Simulation summary

compound & space group & functional & bulk modulus [GPa] \\
\hline
ordered Cs$_2$SnBr$_{1.5}$Cl$_{0.5}$I$_2$ & C2/m & PET-OMAD-S+D3(BJ) (machine-learned potential) & 17 \\